DFT results

amorphous InGaZnO4 of low density (5.53 g/cm³), In atom (neighbours O at 2.04, 2.05, 2.17, 2.35 and 2.52 Å; nearest metal Zn at 3.05 Å; 2.82 Å from the defect) at an O vacancy (charge +1; the missing O was bonded to 3 In and 1 Ga; nearest metals Ga at 2.2 Å, In at 2.3 Å, In at 2.4 Å, In at 2.8 Å and In at 3.0 Å) / LAK on r2SCAN geometries (remark: a learned potential made the glass; this form is never the stable one in HSE06) / s-projected atomic spin population (PAW sphere): -0.001 electrons / on-site p spin magnetisation within the PAW radius: 0.007 electrons / atomic d spin population ρd within the PAW radius: 0.008 electrons